Simulation summary

When ZrTaAlC [P-6m2] is calculated with r2SCAN, the average DOS within approximately ±0.2 eV of the Fermi level is 0.365 states/eV per atom.

When MgTlSb [P4/nmm] is calculated with PBEsol, the volume is 28.2 Å3/atom.

We ran optB88-vdW on In$_{2}$AlGa$_{3}$N$_{6}$ [P1] (remark: doubtful: it includes the strain energy of another functional's geometry) and found that its formation energy from the elements is -0.56 eV atom⁻¹.

We ran r2SCAN+D3(BJ) on AgAlO2 [P63/mmc] (+1.5% biaxial strain in the (11-20) plane, other dimensions held) and found that its calculated E$_{g}$ is 1.76 eV. In the lab, unstrained AgAlO2 (orthorhombic β, Pna21) shows a band gap of 2.95 eV.

We ran HISS on AgAuIn2Se4 [I-4] and found that its calculated E$_{g}$ is 0.84 eV.

When CsYIn$_{2}$Br$_{6}$ [R3] is calculated with HSE06, the hole eff. mass (directional harmonic avg.) is 1.067 m0, the Hill shear modulus is 1.97 GPa, the polycrystalline Young's modulus (Hill) is 5.57 GPa, the elastic modulus C$_{11}$ is 14.88 GPa, the elastic modulus C$_{12}$ is 12.64 GPa and the elastic modulus C$_{13}$ is 7.93 GPa.

We ran SevenNet-0+D3(BJ) (machine-learned potential) on InAl$_{3}$N$_{3}$P [Pm] (-2.25% (001) biaxial strain) and found that its volume is 13.5 Å3/atom.

We ran EAM (force field) on PtAu [P4/nmm] and found that its volume is 17.0 Å3/atom.

We ran PBEsol on ordered ZnS$_{0.25}$Se$_{0.25}$Te$_{0.5}$ [P$\bar{4}$2m] and found that its softest optical mode frequency at q = 0 (negative if unstable) is 59.67 cm⁻¹.

When Ta$_{2}$Mn [I4/mcm] is calculated with r2SCAN, the calculated E$_{g}$ is 0.00 eV.

When AgHg$_{2}$GaTe$_{4}$ [I$\bar{4}$2m] is calculated with HLE17, the calculated E$_{g}$ is 0.27 eV.

When ordered Sn$_{0.25}$Si$_{0.75}$ [Cmcm] (-0.75% (100) biaxial strain) is calculated with r2SCAN, the volume is 23.1 Å3/atom.